Calculated properties

With rev-vdW-DF2, we obtain for Ba4Mg3ZnGe4 in Imm2 (remark: doubtful: it includes the strain energy of another functional's geometry) a BaZnGe–BaMgGe mixing energy (P63/mmc endmembers as reference) of 9.560 meV atom⁻¹.